First-principles data

Crystal & Symmetry & Functional & Remark & Result \\
\hline
tetragonal Ba2CaWO6(101) on top of cubic HfO2(111) & - & r2SCAN+rVV10 with HSE06 band edges & - & valence band offset Ev(Ba2CaWO6) − Ev(HfO2) 1.04 eV; conduction band offset Ec(Ba2CaWO6) − Ec(HfO2) -0.147 eV \\
tetragonal AgGaSe2(101) on top of cubic PbTe(110) & - & r2SCAN+rVV10 with HSE06 band edges & - & valence band offset Ev(AgGaSe2) − Ev(PbTe) -0.494 eV; conduction band offset Ec(AgGaSe2) − Ec(PbTe) 0.509 eV \\
Ba3MgTaNbO9 & P3m1 & r2SCAN & - & magnetic moment 0.00 μ_B/atom \\
rhombohedral RbLuSe2(11-20)/hexagonal Mg3BN3(10-10) interface, fit 2 & - & r2SCAN+rVV10 & - & ideal work of separation 0.839 J/m2; minimum atom–atom distance between film and substrate 2.25 Å; interfacial dipole energy 0.348 eV \\
tetragonal SnO(001) on top of tetragonal CuInS2(110) & - & r2SCAN+rVV10 with HSE06 band edges & - & valence band offset Ev(SnO) − Ev(CuInS2) 0.446 eV; conduction band offset Ec(SnO) − Ec(CuInS2) -0.500 eV \\
RhTe2/single-layer MoSSe (S side down) junction & - & r2SCAN+rVV10 with HSE06 band edges & this method failed a lab check: a barrier's change between two contacts, against spectra & ΦBn 0.583 eV; ΦBp 1.36 eV \\
Ruddlesden-Popper Ca3Ti2O7(100)/cubic SrTiO3(100) interface & - & r2SCAN+rVV10 & - & ideal work of separation 2.88 J/m2; minimum atom–atom distance between film and substrate 1.92 Å; interfacial dipole energy -2.13 eV \\
marcasite-type CuSe2(001)/enargite-type Cu3PSe4(110) stack & - & r2SCAN+rVV10 with HSE06 band edges & this method failed a lab check: a barrier's change between two metals on one substrate & ΦBn 0.704 eV; ΦBp 0.368 eV \\
In0.125Ga0.875As/Al0.0625Ga0.9375As0.5P0.5 on GaAs(001) & - & HSE06 + spin-orbit coupling & - & conduction band offset Ec(Al0.0625Ga0.9375As0.5P0.5) − Ec(In0.125Ga0.875As) 0.412 eV; valence band offset Ev(In0.125Ga0.875As) − Ev(Al0.0625Ga0.9375As0.5P0.5) 0.249 eV; calculated Eg(In0.125Ga0.875As) 1.09 eV; calculated Eg(Al0.0625Ga0.9375As0.5P0.5) 1.75 eV \\
orthorhombic CaNb2O4(010)/tetragonal KAlF4(102) interface & - & r2SCAN+rVV10 & - & ideal work of separation 0.887 J/m2; minimum atom–atom distance between film and substrate 2.34 Å; interfacial dipole energy 1.08 eV \\
OsW/a-SiO2 interface & - & r2SCAN & a learned potential made the glass & effective work function 4.33 eV; work function Φ of the detached electrode 4.52 eV; unrelaxed work of separation 1.38 J/m2 \\
SrSnO3/PbHfO3 on PbHfO3(001) & - & a dielectric-dependent hybrid + spin-orbit coupling & this method failed a lab check: barrier for electrons & conduction band offset Ec(PbHfO3) − Ec(SrSnO3) 0.819 eV \\
hexagonal Ta4AlC3(0001)/cubic GaP(110) interface & - & r2SCAN+rVV10 & this method failed a lab check: work of separation & ideal work of separation 3.01 J/m2 \\
tetragonal ZnGeAs2(110) on top of cubic AlAs(110) & - & r2SCAN+rVV10 with HSE06 band edges & - & valence band offset Ev(ZnGeAs2) − Ev(AlAs) 0.700 eV; conduction band offset Ec(ZnGeAs2) − Ec(AlAs) -0.258 eV \\
C40 NbGe2(0001)/rhombohedral Al2O3(0001) interface & - & r2SCAN+rVV10 & this method failed a lab check: work of separation & ideal work of separation 1.39 J/m2 \\
Pm-3n Cr3Si(100) on I4/m Ti4O5(001) & - & r2SCAN+rVV10 & - & ideal work of separation 3.37 J/m2; minimum atom–atom distance between film and substrate 1.96 Å; contact potential 2.11 eV \\
La0.5Y0.5ScO3/LaAl0.5Sc0.5O3 heterojunction grown on SrTiO3(001) & - & a dielectric-dependent hybrid + spin-orbit coupling & this method failed a lab check: barrier for electrons & conduction band offset Ec(LaAl0.5Sc0.5O3) − Ec(La0.5Y0.5ScO3) -0.0183 eV \\
ZrC(100)/single-layer MoSe2 junction & - & r2SCAN+rVV10 & - & unrelaxed work of separation W_sep 0.574 J/m2; monolayer–substrate separation 3.14 Å; contact work function 4.01 eV; change in vacuum level upon adsorption of the 2D material 0.152 eV \\
R-3m Sb(0001) on Immm K2PtS2(001) & - & r2SCAN+rVV10 & this method failed a lab check: work of separation & ideal work of separation 0.349 J/m2 \\
cubic CaTe(100) on top of trigonal SiO2(10-11), fit 2 & - & r2SCAN+rVV10 with HSE06 band edges & - & valence band offset Ev(CaTe) − Ev(SiO2) 3.64 eV; conduction band offset Ec(CaTe) − Ec(SiO2) -2.20 eV \\
CsCl-type NdCd(110)/monoclinic Al2O3(100) interface & - & r2SCAN+rVV10 & - & minimum atom–atom distance between film and substrate 2.69 Å; interfacial dipole energy 0.622 eV \\
α-BiNbO4(010)/orthorhombic Ta3N5(001) interface, fit 2 & - & r2SCAN+rVV10 & - & ideal work of separation 1.48 J/m2; minimum atom–atom distance between film and substrate 1.97 Å; interfacial dipole energy -0.924 eV \\
monoclinic Ni5Ge3(100)/tetragonal Ca4As2O(001) interface & - & r2SCAN+rVV10 & this method failed a lab check: work of separation & ideal work of separation 2.10 J/m2 \\
CrB-type NiB(010)/tetragonal ZnGeAs2(100) interface & - & r2SCAN+rVV10 & this method failed a lab check: work of separation & ideal work of separation 1.39 J/m2 \\